| Compound | System | Method | Remark | Result |
|---|---|---|---|---|
| Si(111) slab with H atoms on the remaining surface sites | band of the antisymmetric deformation of BH3 bonded to Si (the higher in wavenumber of 2 such; one mode per cell) at the reacting site after the step B2H6(g) → BH3* + BH3(g) (at two neighbouring top atoms (bare Si and bare Si)), 1.2 nm² cell | r²SCAN+rVV10 | not checked against measurements; the product may have lower forms | out-of-plane IR intensity per cell 0.0 km/mol |
| hydroxylated (101) face of α-cristobalite SiO2 with 4.9 OH nm⁻² present as single silanols | band of the Si-O stretch of OH bonded to Si (mixed with the bend of OH bonded to Si; motion of the slab's own bonds; the higher in wavenumber of 2 such; one mode per cell) at the reacting site before the step O-SiMe3* + SiH(NMe2)3 → O-SiH(NMe2)2* + SiMe3(NMe2) (earlier: SiMe3(NMe2) binds at O-H and loses NMe2 as HNMe2), 1.6 nm² cell | PBEsol | not checked against measurements; rough, from few k-points | IR intensity per cell summed over both in-plane directions 39 km/mol |
| Mo(110)-(2×1)-O with O in threefold hollows at half-monolayer coverage | band of the symmetric N-H stretch of weakly hydrogen-bonded NH2 bonded to two Mo (one mode per cell) at the reacting site after the step NH3 → NH2* + H* (NH3 dissociates at a bond to H), 1.1 nm² cell | r²SCAN+rVV10 | not checked against measurements; the product may have lower forms | out-of-plane IR intensity per cell 6.8 km/mol |
| amorphous InGaZnO4 with 6.9 OH per nm² | band of the symmetric C-H stretch of CH3 bonded to C (one mode per cell) at the reacting site after the step O-H* + ZnEt2 → O-ZnEt* + C2H6, 1.2 nm² cell | r²SCAN+rVV10 | not checked against measurements; one small patch, and a learned potential made the glass; noisy force constants; the product may have lower forms | out-of-plane IR intensity per cell 4.4 km/mol |
| bare ruthenium (0001) substrate | band of the in-plane vibration of H bonded to three Ru (the higher in wavenumber of 2 such; one mode per cell) at the reacting site after the step SiHMe3 → SiMe3* + H*, 1.0 nm² cell | PBEsol | not checked against measurements; the product may have lower forms | out-of-plane IR intensity per cell 0.4 km/mol |
| AlN(10-10) slab with a single H adsorbed on every top-layer N and a single OH on every top-layer Al | band of the O-H stretch of hydrogen-bonded OH bonded to Al and Hf (one mode per cell) at the reacting site after the step O-H* + Hf(NMe2)4 → O-Hf(NMe2)3* + HNMe2, 0.9 nm² cell | rev-vdW-DF2 | not checked against measurements; the product may have lower forms | out-of-plane IR intensity per cell 0.1 km/mol |
| NH2/NH-terminated β-Si3N4(0001) (6.0 NH2 nm⁻², 6.0 NH nm⁻²) | band of the symmetric N-H stretch of NH2 bonded to Si (one mode per cell) at the reacting site after the step N-H* + HfBr4 → N-HfBr3* + HBr, 1.5 nm² cell | r²SCAN+rVV10 | not checked against measurements; the product may have lower forms | out-of-plane IR intensity per cell 2.2 km/mol |
| bare InP(110) | band of the antisymmetric C-H stretch of CH3 bonded to N (the higher in wavenumber of 2 such; 2 modes per cell) at the reacting site after the step SiMe3(NMe2) → SiMe3* + NMe2*, 1.5 nm² cell | PBEsol | not checked against measurements; the product may have lower forms | out-of-plane IR intensity per cell 5.4 km/mol |
| GaN(10-10) slab with a single H adsorbed on every top-layer N and a single NH2 on every top-layer Ga | band of the scissor of NH2 bonded to Ga (4 modes per cell) at the reacting site before the step N-H* + HfCl4 → N-HfCl3* + HCl, 1.0 nm² cell | rev-vdW-DF2 | not checked against measurements | out-of-plane IR intensity per cell 34 km/mol |
| θ-TaN(0001), with a full layer of NH in the places of the next N | band of the symmetric Ta-N stretch of NH bonded to three Ta (mixed with the skeletal bend at NH bonded to three Ta; 11 modes per cell), 0.9 nm² cell | r²SCAN+rVV10 | not checked against measurements; an idealized termination | out-of-plane IR intensity per cell 0.0 km/mol |
| Ir(111)-(2×2)-O (fcc hollow, 1/4 ML) | band of the bend of OH bonded to two Ir (mixed with the bend of CH bonded to two C and Ru; the higher in wavenumber of 2 such; one mode per cell) at the reacting site after the step RuCp2 → C10H9Ru* + H* (RuCp2 dissociates at a C-H bond of a ring), 1.0 nm² cell | PBEsol | not checked against measurements; the product may have lower forms | out-of-plane IR intensity per cell 3.5 km/mol |
| bare Ge(100), with buckled dimers (p(2×2)) | band of the N-C stretch of CH2 bonded to C and N (2 modes per cell) at the reacting site after the step Hf(NEtMe)4 → Hf(NEtMe)3* + NEtMe*, 1.3 nm² cell | rev-vdW-DF2 | not checked against measurements; the product may have lower forms | out-of-plane IR intensity per cell 4.6 km/mol |